First-principles data

| formula | space group | system | method | remark | ⁹¹Zr quadrupole coupling constant CQ [MHz] |
|---|---|---|---|---|---|
| monoclinic ZrO2 | P21/c | Ca on Zr's site next to Ta on Zr's site, charge -2, spin 1/2, about C1 symmetry, nucleus: Zr with 7 O at 2.07 to 2.27 Å, 3.46 Å from the atom with the most spin | DD-PBE0 on HSE06 geometries | not checked against measurements | -19.5 |